First-principles data

formula & space group & method & result \\
\hline
ReK$_{2}$OBr$_{5}$ & I4mm, tetragonal & r2SCAN+rVV10 & principal EFG component V$_{zz}$ at the K site 0.59 ×10²¹ V/m²; EFG asymmetry (K) 0.08; size of the K NMR quadrupolar coupling C$_{Q}$ 0.856 MHz; maximum potassium nuclear quadrupole resonance (NQR) frequency 0.428 MHz; principal EFG component V$_{zz}$ at the Re site 16.9 ×10²¹ V/m²; EFG asymmetry (Re) 0.00 \\
YLa$_{3}$Te$_{6}$ & Pnnm, orthorhombic & r2SCAN + SOC & spin splitting of the valence band 0.00 meV; linear spin-splitting coefficient for holes 0.00 eV Å; spin splitting of the conduction band 0.00 meV; SOC-induced spin-splitting parameter α (conduction band) 0.00 eV Å \\
HfY$_{2}$CaAs$_{4}$ & P2/m, monoclinic & r2SCAN meta-GGA & bulk modulus K 82 GPa \\
In$_{5}$TlSe$_{7}$ & P2$_{1}$/m, monoclinic & r2SCAN+rVV10 & thallium 6s occupation number per atom 1.9; DOS-weighted average of E − E$_{VBM}$ over occupied Tl 6s states -4.56 eV; thallium 6p occupation number per atom 1.0; indium 5s occupation number per atom 1.0; DOS-weighted average of E − E$_{VBM}$ over occupied In 5s states -5.77 eV; indium 5p occupation number per atom 1.6 \\
VTi$_{4}$SiSb$_{2}$ & I4/mcm, tetragonal & r2SCAN meta-GGA & size of the Sb NMR quadrupolar coupling C$_{Q}$ 148 MHz; maximum antimony nuclear quadrupole resonance (NQR) frequency 42.4 MHz \\
ReLa$_{3}$O$_{6}$Cl$_{3}$ & P6$_{3}$/m, hexagonal & r2SCAN meta-GGA & oxygen 2p occupation number per atom 4.8; DOS-weighted average of E − E$_{VBM}$ over occupied O 2p states -4.24 eV; chlorine 3p occupation number per atom 5.4; DOS-weighted average of E − E$_{VBM}$ over occupied Cl 3p states -3.70 eV \\
Ni4IrCu & C2/m & r2SCAN meta-GGA & shear modulus G 98.2 GPa; E-modulus 257 GPa; Poisson's ratio 0.31; mass density 11.9 g/cm³; bulk modulus (K) 227 GPa; A^U 0.91 \\
Zn$_{4}$Pt$_{2}$Ba & P4$_{2}$/mnm, tetragonal & r2SCAN meta-GGA & ⟨V$_{Bader}$⟩(Ba) 23.1 Å3; ⟨V$_{Bader}$⟩(Pt) 24.5 Å3; ⟨V$_{Bader}$⟩(Zn) 14.3 Å3 \\